Computed values

Task: estimate the r2SCAN meta-GGA result for Cr₃Ge₂V₃ [R3m, rhombohedral].
Answer: maximum local moment m_max 2.45 Bohr magnetons, magnetization 0.73 T and absolute DOS spin polarization at E_F 48 %

Q: What does r2SCAN meta-GGA give for CrIr₂MoO₁₀ [P1, triclinic]?
A: The maximum local moment m_max is 1.57 Bohr magnetons, the magnetization is 0.00 T, the absolute DOS spin polarization at E_F is 0.00 % and the E(lowest non-FM order) − E(FM) is -6 meV per magnetic atom.

Task: estimate the r2SCAN meta-GGA result for N₄Ti₃V [I4/mmm, tetragonal].
Answer: maximum local moment m_max 1.45 Bohr magnetons, magnetization 0.00 T, absolute DOS spin polarization at E_F 0.00 % and E(lowest non-FM order) − E(FM) -96 meV per magnetic atom

Q: What does r²SCAN+rVV10 give for Bi₂CoRh [Pmm2, orthorhombic]?
A: The maximum local moment m_max is 1.82 Bohr magnetons, the magnetization is 0.24 T, the absolute DOS spin polarization at E_F is 26 % and the E(lowest non-FM order) − E(FM) is 11 meV per magnetic atom.

Q: What does r2SCAN meta-GGA give for CoHfLaSi [Amm2, orthorhombic]?
A: The maximum local moment m_max is 1.30 Bohr magnetons, the magnetization is 0.23 T, the absolute DOS spin polarization at E_F is 64 % and the E(lowest non-FM order) − E(FM) is 18 meV per magnetic atom.

Q: What does r²SCAN+U give for braunite Mn₇O₁₂Si?
A: The maximum local moment m_max is 4.21 Bohr magnetons, the magnetization is 1.61 T and the E(lowest non-FM order) − E(FM) is 17 meV per magnetic atom.

Task: estimate the HSE06 hybrid DFT result for Cl₄Cs₂I₂Mn [I4/mmm, tetragonal].
Answer: maximum local moment m_max 3.59 Bohr magnetons, magnetization 0.11 T and E(lowest non-FM order) − E(FM) 2 meV per magnetic atom

Q: What does r2SCAN meta-GGA give for Cu₄Mn₃Si [R-3m, rhombohedral]?
A: The maximum local moment m_max is 3.58 Bohr magnetons, the magnetization is 0.00 T, the absolute DOS spin polarization at E_F is 0.00 % and the E(lowest non-FM order) − E(FM) is -125 meV per magnetic atom.

Q: What does r2SCAN meta-GGA give for AlLaSr [Cmcm, orthorhombic] (remark: the magnetic order is undecided)?
A: The maximum local moment m_max is 0.19 Bohr magnetons, the magnetization is 0.09 T and the absolute DOS spin polarization at E_F is 34 %.

Q: What does r2SCAN meta-GGA give for U5Co3Ni [P3m1] (remark: the magnetic order is undecided)?
A: The maximum local moment m_max is 1.02 Bohr magnetons, the magnetization is 0.39 T and the absolute DOS spin polarization at E_F is 33 %.

Task: estimate the r2SCAN meta-GGA result for Mg3RuO5 [Pmmm] (remark: the magnetic order is undecided).
Answer: maximum local moment m_max 1.16 Bohr magnetons, magnetization 0.22 T, absolute DOS spin polarization at E_F 100 % and E(lowest non-FM order) − E(FM) 0.0 meV per magnetic atom

Task: estimate the r2SCAN meta-GGA result for Al₂CoGd [Cmcm, orthorhombic].
Answer: maximum local moment m_max 7.13 Bohr magnetons, magnetization 1.20 T and absolute DOS spin polarization at E_F 23 %

Q: What does r2SCAN meta-GGA give for Al₂MgMnNi₄ [I4/mmm, tetragonal]?
A: The maximum local moment m_max is 3.66 Bohr magnetons, the magnetization is 0.62 T, the absolute DOS spin polarization at E_F is 36 % and the E(lowest non-FM order) − E(FM) is 13.9 meV per magnetic atom.

Q: What does r²SCAN+U give for Cu₄O₉Y₄ [Pmm2, orthorhombic]?
A: The maximum local moment m_max is 0.58 Bohr magnetons, the magnetization is 0.00 T and the E(lowest non-FM order) − E(FM) is -65 meV per magnetic atom.

Q: What does r²SCAN+U+rVV10 give for YBiCoO6 [P-1]?
A: The maximum local moment m_max is 1.07 Bohr magnetons, the magnetization is 0.00 T and the E(lowest non-FM order) − E(FM) is -16 meV per magnetic atom.

Q: What does r2SCAN meta-GGA give for CCrMoTa [P4/nmm, tetragonal]?
A: The maximum local moment m_max is 2.85 Bohr magnetons, the magnetization is 0.00 T and the absolute DOS spin polarization at E_F is 0.00 %.